At the HSE06 + transition-state theory with a kT/h prefactor level, an O vacancy near the interface of amorphous SiO2 on rutile SnO2(101) (1.9 Å into the rutile SnO2 from interface 1, total charge 0, reaction: the O vacancy + H2 → 2 H on its cations) (remark: one path at one site in one model; the H2 is bound to the site; not checked against measurements) shows a common logarithm of the zero-point-corrected back-reaction rate in s⁻¹ at 125 °C of -6.2 and a common logarithm of the zero-point-corrected back-reaction rate in s⁻¹ at 400 °C of 1.8.
At the RPBE level, Ge diffusion in bulk hcp Ru (remark: the same calculation in r2SCAN missed its lab check) shows a vacancy-mediated migration barrier of substitutional Ge on Ru sites, as an Ge–vacancy pair of 1.91 eV.
According to DFT-HSE06, oxygen vacancy (V_O) in the vicinity of the SiO<sub>2</sub>/Si(001) interface (3.1 Å deep in the a-SiO<sub>2</sub> layer measured from interface 2, bonded to 2 Si) (remark: one site in one model; one charge is only metastable; the carrier is trapped on other atoms nearby; its rebonding leaves an atom further out short of a bond; the defect moves or rebonds away from this site; this method missed its lab check) has an ε(+1/0) − E<sub>VBM</sub>, Si of -1.23 eV, a trap level depth E<sub>c</sub> − E<sub>t</sub> for the +1/0 transition, relative to E<sub>c</sub> of silicon of 2.36 eV, a (+1/0) charge transition level above the VBM of amorphous SiO<sub>2</sub> of 2.57 eV and a thermodynamic transition level (+1/0), energy below the conduction band minimum of amorphous SiO<sub>2</sub> of 4.90 eV.
According to RPBE//rev-vdW-DF2, SiFN(CH3)2 adsorbed on Si/Ti-terminated C54-TiSi2(131) (axes a < b < c) (remark: the same calculation in rev-vdW-DF2 missed its lab check) has a formation energy with respect to gaseous CH<sub>4</sub>, NH<sub>3</sub>, SiH<sub>4</sub>, HF and H<sub>2</sub> of 0.00 eV.
At the RPBE on r2SCAN geometries level, amorphous W<sub>64</sub>B<sub>20</sub>N<sub>16</sub> with one W atom replaced by Bi (arithmetic mean over sites) (remark: not checked against measurements; a learned potential made the glass; some hops end in hardly any well; only 1 site gave a value; sites were chosen for an easy hop of the host's atom) shows a ΔE‡ for the hop into a neighboring W vacancy of 0.10 eV and a ΔE<sub>a</sub> vs W self-diffusion, vacancy hop (barrier difference − binding) of -1.96 eV.
At the binary-encounter-Bethe (BEB) theory on Hartree-Fock orbitals with an ωB97M-V threshold level, gaseous Hf(OMe)4(NMe3) (name: tetramethoxo(trimethylamine)hafnium) (remark: not checked against measurements) shows a total electron-impact ionization cross section at 10 eV of 0.244 Å², a total electron-impact ionization cross section at 12 eV of 1.07 Å², a total electron-impact ionization cross section at 15 eV of 3.47 Å², a total electron-impact ionization cross section at 20 eV of 9.72 Å², a total electron-impact ionization cross section at 30 eV of 20.0 Å² and a total electron-impact ionization cross section at 50 eV of 29.2 Å².
According to r2SCAN molecular dynamics, a recoiling Ga atom in GaP (F-43m) (bonded to 4 P, 144-atom cell at 0 K, kicked along [-1 -0.72 0.65], 11° from pointing at a bonded neighbour, on a line that passes 0.5 Å from the P atom 2.3 Å ahead, one trajectory after a recoil of 17.2 eV) has a primary knock-on atom (PKA) kinetic energy E<sub>k</sub> at a simulation time of 6.24 fs of 15.63 eV, a primary knock-on atom (PKA) kinetic energy E<sub>k</sub> at a simulation time of 7.96 fs of 14.40 eV, a primary knock-on atom (PKA) kinetic energy E<sub>k</sub> at a simulation time of 11.64 fs of 10.47 eV, a primary knock-on atom (PKA) kinetic energy E<sub>k</sub> at a simulation time of 18.08 fs of 4.22 eV, a primary knock-on atom (PKA) kinetic energy E<sub>k</sub> at a simulation time of 25.59 fs of 2.25 eV and a primary knock-on atom (PKA) kinetic energy E<sub>k</sub> at a simulation time of 39.18 fs of 1.57 eV.
According to rev-vdW-DF2 with HSE06 band edges, the Sn<sub>Ge</sub> defect in ordered GeSe<sub>0.25</sub>S<sub>0.75</sub> (P-1) (ordered alloy, 2i site 3-fold coordinated by S, average bond length 2.44 Å, elemental reservoirs) (remark: not checked against measurements) has a defect formation enthalpy with the Fermi energy at midgap of -0.31 eV and a q minimizing the formation energy E<sub>f</sub>(q) at E<sub>F</sub> = E<sub>g</sub>/2 above the VBM of 0.00 e.